AgBe4SbO7 (P63mc) by r²SCAN -> calculated density 5.47 g/cm3, formation energy ΔE_cp relative to the most competing phases -13 meV atom⁻¹, cohesive energy per atom 5.40 eV per atom
Zr7Se8S6 (P-3) by r²SCAN+rVV10 -> calculated density 4.67 g/cm3, formation energy ΔE_cp relative to the most competing phases 55 meV atom⁻¹, cohesive energy per atom 5.50 eV per atom
Ca9H18TeO17 (Cm) by r²SCAN+rVV10 -> calculated density 2.44 g/cm3, cohesive energy per atom 4.45 eV per atom
NaLiRh5CuAu4In20 (Cm) by r²SCAN -> calculated density 9.07 g/cm3, formation energy ΔE_cp relative to the most competing phases 45 meV atom⁻¹, cohesive energy per atom 3.32 eV per atom, total density of states (TDOS) at E_F 0.41 per eV per atom